Computed values

1. trigonal ordered Ga₀.₅Al₂.₅BN₄ in P3m1: r2SCANh calculated energy gap 4.66 eV
2. monoclinic Pb₂SnZnS₄ in Pm, under 2 GPa: hybrid DFT (HSE06) cell length a 6.988 Å, b-axis length 3.754 Å, c 8.417 Å, ρ 5.731 g cm⁻³, mean nearest-neighbour (NN) spacing 2.489 Å, shortest Pb nearest-neighbour distance 2.665 Å
3. tetragonal ordered Si₀.₅Ge₀.₅O₂ in I4̄, under +1.8% shear between [100] and [001]: DFT (r2SCAN) E_strain 0.432 meV per atom, tangential stress 0.397 GPa
4. tetragonal Mn₂RuAuSb₂ in P4̄m2, uniaxial [110] strain of +1%: DFT (PBEsol) average transverse strain -0.418 %
5. MgHgSi2P4 in I-4: HISS calculated lowest direct band-gap energy E_dir 2.441 eV, hole eff. mass (directional harmonic avg.) 0.388 m_e
6. TiZr2C2 in Immm: DFT (PBEsol) bulk modulus B 173 GPa
7. tetragonal WAu₈ in I4/mmm: DFT (PBEsol) density of states within about 0.2 eV of the Fermi energy 0.553 states/eV per atom
8. trigonal CoAgAl in P3m1: PET-OMat-S (machine-learned potential) ΔH_f 0.07 eV per atom
9. trigonal Pt₂NiSi₂ in P3m1: DFT (PBEsol) mean atomic volume 15.4 Å³/atom
10. hexagonal CaNiO₃ in P6₃mc: hybrid DFT (HSE06) calculated energy gap 3.07 eV
11. monoclinic Fe₃Ni in P2/m: PBEsol+SOC density of states within about 0.2 eV of the Fermi energy 0.987 states/eV per atom, maximum spin magnetic moment on a single atom 2.476 μ_B, magnitude of the largest atomic orbital magnetic moment 0.050 μ_B
12. orthorhombic Nb₂TaVGe₂ in Immm, using the Hf₂TaVGe₂ cell parameters: hybrid DFT (HSE06) density of states within about 0.2 eV of the Fermi energy 0.489 states/eV per atom
13. tetragonal SrPbTe₂ in P4/mmm: DFT (r2SCAN) ΔH_f -1.27 eV per atom
14. MnN in I4/mmm, +2% biaxial strain in the (100) plane, other dimensions held: DFT (PBEsol) density of states within about 0.4 eV of the Fermi energy 0.486 states/eV per atom, maximum spin magnetic moment on a single atom 2.907 μ_B, E_strain 11.03 meV per atom, average of the two in-plane principal stresses (tension taken as positive) 10.15 GPa [lab value: unstrained MnN (θ, tetragonally distorted rocksalt, I4/mmm): ordered moment 3.3 μB (for Mn, 298 K, neutron powder diffraction)]
15. trigonal ordered LiTaSe₁.₅S₀.₅ in P3m1: DFT (r2SCAN) bulk modulus B 79 GPa
16. monoclinic Co₂RuPd in P2₁/m: PET-OMat-S (machine-learned potential) (remark: without LO-TO splitting) highest Γ-point phonon frequency 242 cm^-1
17. CaCoNi2Ga4 in R-3m, -0.75% biaxial strain in the (10-10) plane: DFT (PBEsol) mean atomic volume 15.2 Å³/atom
18. tetragonal VMoNi₁₂In₂ in I4/mmm: DFT (r2SCAN) mean atomic volume 11.9 Å³/atom
19. rhombohedral ZrTiV₃Ir in R3m: PET-OMat-S (machine-learned potential) C44 59.53 GPa, polycrystalline Poisson's ratio ν (Hill average) 0.359, longitudinal sound velocity v_l (polycrystalline) 5.341 km/s, v_t (polycrystal) 2.502 km/s, Debye temperature Θ_D from the average sound velocity 333.9 K
20. Cs2HgF6 in Fm-3m: DFT-LDA ΔH_f -1.98 eV per atom
21. triclinic C₄H₅N₃O₂ in P1, under 4 GPa: HSE06+D3 calculated lowest direct band-gap energy E_dir 2.991 eV, hole eff. mass (directional harmonic avg.) 1.305 m_e
22. CuMoO₄-III, +2% biaxial strain in (001), no Poisson relaxation: DFT (r2SCAN) calculated energy gap 0.73 eV
23. W3TiS6Te2 in Imm2: r2SCAN+D3(BJ) mean atomic volume 20.1 Å³/atom
24. hexagonal YPt₂Zn₃ in P6/mmm: DFT (r2SCAN) ΔH_f -0.81 eV per atom